First-principles data

Compound  Space group  Case  Functional  Typical Ir–Ir nearest-neighbor distance [Å]  Typical distance d(Ir–Ti) to the closest Ti atom [Å]  Typical distance d(Ir–Si) to the closest Si atom [Å]  Typical Ti–Ti nearest-neighbor distance [Å]  Typical distance d(Ti–Si) to the closest Si atom [Å]  Typical Si–Si nearest-neighbor distance [Å]
TiSi2  Fddd, #70  Ir randomly substituted for Ti, 2.9 defects per 100 lattice sites, i.e. 9% of the Ti sublattice  PBEsol  4.38  3.14  2.51  3.15  2.52  2.50